DFT results

* PdAl (#198), Vac_{Al} defect: PBEsol + transition-state theory with r2SCAN vibrations (remark: the same calculation in r2SCAN missed its lab check on diffusion in compounds) log10 of the defect diffusion coefficient in cm²/s at 300 °C -10.7